compound & space group & system & functional & remark & result \\
\hline
SiGe & No. 166 & +0.75% biaxial strain parallel to (0001) & GFN1-xTB (tight binding) & - & energy difference ΔE with respect to the unstrained lattice 1.272 meV/atom; average in-plane normal stress (+ tensile, − compressive) 1.160 GPa \\
H₄NF & No. 186 & +6.75% shear deformation between [11̄00] and [0001] & vdW-DF-cx & - & energy difference ΔE with respect to the unstrained lattice 0.660 meV/atom; shear stress 0.316 GPa \\
GeSb2Te4 & - & sheet, +2% uniaxial strain along a shortest lattice vector & PET-OMat-S (machine-learned potential) & - & energy difference ΔE with respect to the unstrained lattice 1.540 meV/atom; σ2D (uniaxial, tensile positive) 1.032 N/m \\
W₃Mo₂ & No. 69 & -1.2% biaxial strain parallel to (100) & EAM (force field) & - & energy difference ΔE with respect to the unstrained lattice 7.849 meV/atom; average in-plane normal stress (+ tensile, − compressive) -6.627 GPa \\
GeSi2N4 & P21/m & +1.6% biaxial strain in the (001) plane, other dimensions held & GFN1-xTB (tight binding) & - & energy difference ΔE with respect to the unstrained lattice 7.192 meV/atom; average in-plane normal stress (+ tensile, − compressive) 5.916 GPa \\
YBa2Cu3O7 & Pmmm & +1% biaxial strain in the (001) plane & PET-MAD-S 1.6 (machine-learned potential) & - & energy difference ΔE with respect to the unstrained lattice 2.626 meV/atom; average in-plane normal stress (+ tensile, − compressive) 3.125 GPa \\
Yb2SO & P4/mmm & +1% biaxial strain in the (001) plane & PBE & 4f levels left out & energy difference ΔE with respect to the unstrained lattice 2.202 meV/atom; average in-plane normal stress (+ tensile, − compressive) 1.911 GPa \\
Ge₂Si & No. 156 & +3% biaxial strain parallel to (0001) & GFN1-xTB (tight binding) & - & energy difference ΔE with respect to the unstrained lattice 18.25 meV/atom; average in-plane normal stress (+ tensile, − compressive) 3.886 GPa \\
Ti₂SiGe₃ & No. 21 & +1% biaxial strain parallel to (001) & PBEsol & - & energy difference ΔE with respect to the unstrained lattice 2.439 meV/atom; average in-plane normal stress (+ tensile, − compressive) 2.551 GPa \\
In2GaAlO6 & R3 & +1.6% biaxial strain in the (0001) plane & PBE & - & energy difference ΔE with respect to the unstrained lattice 6.314 meV/atom; average in-plane normal stress (+ tensile, − compressive) 5.784 GPa \\
CdZnTe2 & P3m1 & -1% biaxial strain in the (0001) plane & PET-MAD-S 1.6 (machine-learned potential) & - & energy difference ΔE with respect to the unstrained lattice 1.528 meV/atom; average in-plane normal stress (+ tensile, − compressive) -0.790 GPa \\
platinum ditelluride & - & free-standing 2D crystal, under an in-plane biaxial strain of +1% & PET-OMAD-S (machine-learned potential) & - & energy difference ΔE with respect to the unstrained lattice 1.698 meV/atom; mean in-plane stress (σxx + σyy)/2 (negative in compression) 0.597 N/m \\
In₂AlAsSb₂ & No. 156 & -1.6% biaxial strain parallel to (0001) & PBE & - & energy difference ΔE with respect to the unstrained lattice 4.642 meV/atom; average in-plane normal stress (+ tensile, − compressive) -1.491 GPa \\
In₃GaN₄ & No. 6 & +1.5% biaxial strain parallel to (001) & GFN1-xTB (tight binding) & - & energy difference ΔE with respect to the unstrained lattice 3.134 meV/atom; average in-plane normal stress (+ tensile, − compressive) 2.044 GPa \\
monoclinic hafnium dioxide & - & -0.75% biaxial strain parallel to (001) & PET-MAD-S 1.6+D3(BJ) (machine-learned potential) & - & energy difference ΔE with respect to the unstrained lattice 1.784 meV/atom; average in-plane normal stress (+ tensile, − compressive) -3.270 GPa \\
L10 NiCu & No. 123 & -1.6% biaxial strain parallel to (001) & PET-OMat-S (machine-learned potential) & - & energy difference ΔE with respect to the unstrained lattice 3.176 meV/atom; average in-plane normal stress (+ tensile, − compressive) -2.992 GPa \\
EuGeN₂ & No. 156 & -1% biaxial strain parallel to (0001) & PET-OMat-S (machine-learned potential) & - & energy difference ΔE with respect to the unstrained lattice 0.629 meV/atom; average in-plane normal stress (+ tensile, − compressive) -0.620 GPa \\
Sr₃HfTiO₇ & No. 107 & +2.4% strain applied along the [100] axis & PBEsol & - & energy difference ΔE with respect to the unstrained lattice 5.947 meV/atom; σ_uniaxial (tensile > 0) 5.811 GPa \\
LaYAl₂O₆ & No. 44 & +1.5% biaxial strain parallel to (001), zero out-of-plane strain & PBE & - & energy difference ΔE with respect to the unstrained lattice 5.757 meV/atom; average in-plane normal stress (+ tensile, − compressive) 5.874 GPa \\
ScAlN2 & P4/mmm & -2.4% biaxial strain in the (100) plane & SevenNet-l3i5 (machine-learned potential) & - & energy difference ΔE with respect to the unstrained lattice 17.86 meV/atom; average in-plane normal stress (+ tensile, − compressive) -12.06 GPa \\
Ga2AlSbAs2 & P3m1 & -2% uniaxial strain along [11-20] & PBEsol & - & energy difference ΔE with respect to the unstrained lattice 2.705 meV/atom; σ_uniaxial (tensile > 0) -1.810 GPa \\
Nb₂CN & No. 6 & -2% biaxial strain parallel to (100) & CHGNet 0.3.0 (machine-learned potential) & - & energy difference ΔE with respect to the unstrained lattice 5.830 meV/atom; average in-plane normal stress (+ tensile, − compressive) -4.348 GPa \\
tetrataenite (NiFe) & - & -3% biaxial strain parallel to (001) & EAM (force field) & - & energy difference ΔE with respect to the unstrained lattice 12.92 meV/atom; average in-plane normal stress (+ tensile, − compressive) -7.407 GPa \\
tungsten triselenide & No. 130 & -3% biaxial strain parallel to (001), zero out-of-plane strain & PBE+D3(BJ) & - & energy difference ΔE with respect to the unstrained lattice 26.79 meV/atom; average in-plane normal stress (+ tensile, − compressive) -5.380 GPa \\